Calculated properties

formula, symmetry, system, functional, conduction-band effective mass [m₀]
InGa2P3, Cm, +2.25% uniaxial strain along [100], PBE, 0.11